[DD-RSH-CAM] BiSb₃Te₆ (Cm), Te interstitial: trap level Et − Ev (4+/2+) = 0.02 eV, trap depth Ec − Et (4+/2+) = 0.35 eV
[r2SCAN with HSE06 band edges] GaO₆Sr₂Ta (I4/m), O vacancy, atomic position 4e: 0, 0, 0.25 (remark: further charges may be stable): trap level Et − Ev (2+/0) = 3.47 eV, trap depth Ec − Et (2+/0) = 2.19 eV, trap level Et − Ev (0/1-) = 4.87 eV, trap depth Ec − Et (0/1-) = 0.80 eV, trap level Et − Ev (1-/2-) = 5.04 eV, trap depth Ec − Et (1-/2-) = 0.62 eV
[r2SCAN with HSE06 band edges] CaO₇P₂Pd (Imma), antisite Pd on the Ca sublattice (remark: further charges may be stable): trap level Et − Ev (0/1-) = 1.46 eV, trap depth Ec − Et (0/1-) = 0.91 eV
[PBE0] GaInO₄Zn (P2/m), O vacancy, chemically ordered alloy: trap level Et − Ev (2+/0) = 2.91 eV
[DD-RSH-CAM] ordered ZnSe₀.₇₅S₀.₂₅ (P4̄3m), H in an interstitial position: trap level Et − Ev (1+/1-) = 2.25 eV, trap depth Ec − Et (1+/1-) = 0.96 eV
[HSE06] As₂Ru₃Ti₂ (R3m), Ge replacing As, Wyckoff position 3a (0, 0, 0.25): trap level Et − Ev (0/1-) = 0.00 eV, trap depth Ec − Et (0/1-) = 0.89 eV
[HSE06] triclinic B₂Mg₂O₅, Mg interstitial (remark: further charges may be stable): trap level Et − Ev (2+/0) = 5.00 eV, trap depth Ec − Et (2+/0) = 2.17 eV
[r2SCAN with HSE06 band edges] NaCa2IO6 (P21/c), Cl on O's site, site 4e at 0.26 0.73 0.43: trap level Et − Ev (1+/0) = 3.17 eV, trap depth Ec − Et (1+/0) = 1.72 eV, trap level Et − Ev (0/1-) = 3.63 eV, trap depth Ec − Et (0/1-) = 1.26 eV
[HSE06] monoclinic Ga₂S₃ (Cc), Zn replacing Ga, Wyckoff position 4a (0.16, 0.4, 0.49) (remark: further charges may be stable): trap level Et − Ev (0/1-) = 0.61 eV, trap depth Ec − Et (0/1-) = 2.34 eV
[HSE06] baddeleyite (O₂Zr), Al replacing Zr next to Ta replacing Zr (remark: the host may rearrange around Al_Zr–Ta_Zr(+2)): trap level Et − Ev (2+/1+) = 0.37 eV, trap depth Ec − Et (2+/1+) = 4.84 eV
[r2SCAN with HSE06 band edges] GeHf₃O₈ (I4̄2m), Tb replacing Hf, Wyckoff position 2a (0, 0, 0) (remark: further charges may be stable; 4f levels left out): trap level Et − Ev (0/1-) = 0.75 eV, trap depth Ec − Et (0/1-) = 5.63 eV
[DD-RSH-CAM] cerussite (CO₃Pb) (Pnma), La replacing Pb: trap level Et − Ev (1+/1-) = 4.91 eV, trap depth Ec − Et (1+/1-) = 1.01 eV
[HSE06] alpha-Si3N4 (P31c), interstitial Cr (remark: further charges may be stable): trap level Et − Ev (2+/1+) = 2.01 eV, trap depth Ec − Et (2+/1+) = 4.13 eV, trap level Et − Ev (1+/3-) = 5.45 eV, trap depth Ec − Et (1+/3-) = 0.69 eV
[r2SCAN+rVV10 with HSE06 band edges] P₂S₆SbTl (P2₁), H in an interstitial position (remark: further charges may be stable): trap level Et − Ev (3+/1+) = 0.03 eV, trap depth Ec − Et (3+/1+) = 2.61 eV, trap level Et − Ev (1+/1-) = 1.55 eV, trap depth Ec − Et (1+/1-) = 1.09 eV
[r2SCAN with HSE06 band edges] Ba3As2P4O16 (C2/c), interstitial H (remark: further charges may be stable): trap level Et − Ev (1+/1-) = 3.45 eV, trap depth Ec − Et (1+/1-) = 2.71 eV
[HSE06] ferroelectric orthorhombic HfO₂, As replacing Hf: trap level Et − Ev (1+/1-) = 2.47 eV, trap depth Ec − Et (1+/1-) = 3.62 eV
[HSE06] N₃Sr₂Ta (C2/c), vanadium replacing Ta: trap level Et − Ev (4+/3+) = 0.07 eV, trap depth Ec − Et (4+/3+) = 3.45 eV, trap level Et − Ev (3+/0) = 0.17 eV, trap depth Ec − Et (3+/0) = 3.34 eV, trap level Et − Ev (0/1-) = 2.86 eV, trap depth Ec − Et (0/1-) = 0.65 eV
[HSE06] ordered Sr₀.₂₅Ca₀.₇₅O (Pm3̄m), F replacing O, Wyckoff 3d, x = 0.5, y = 0, z = 0: trap level Et − Ev (1+/0) = 5.00 eV, trap depth Ec − Et (1+/0) = 0.03 eV
[HSE06] α-La₂S₃, Li in an interstitial position: trap level Et − Ev (1+/0) = 1.71 eV, trap depth Ec − Et (1+/0) = 0.02 eV
[HSE06] monoclinic Ga₂O₃, In replacing Ga next to the O vacancy: trap level Et − Ev (2+/0) = 2.59 eV, trap depth Ec − Et (2+/0) = 1.59 eV
[HSE06] β-B₃H₁₂Y, H interstitial: trap level Et − Ev (1+/1-) = 4.63 eV, trap depth Ec − Et (1+/1-) = 1.27 eV
[HSE06] larnite (Ca₂O₄Si), O vacancy, atomic position 4e: 0.15, 0.17, 0.14: trap level Et − Ev (2+/0) = 3.79 eV, trap depth Ec − Et (2+/0) = 2.86 eV, trap level Et − Ev (0/1-) = 6.25 eV, trap depth Ec − Et (0/1-) = 0.39 eV
[r2SCAN+rVV10 with HSE06 band edges] Au₃NbTe₄ (P4̄3m), Mo replacing Nb: trap level Et − Ev (1+/0) = 0.73 eV, trap depth Ec − Et (1+/0) = 0.85 eV, trap level Et − Ev (0/1-) = 1.11 eV, trap depth Ec − Et (0/1-) = 0.47 eV
[r2SCAN with HSE06 band edges] beta-HfMo₂O₈, Hf vacancy: trap level Et − Ev (1+/0) = 1.55 eV, trap depth Ec − Et (1+/0) = 2.83 eV, trap level Et − Ev (0/1-) = 1.85 eV, trap depth Ec − Et (0/1-) = 2.52 eV, trap level Et − Ev (1-/4-) = 2.16 eV, trap depth Ec − Et (1-/4-) = 2.22 eV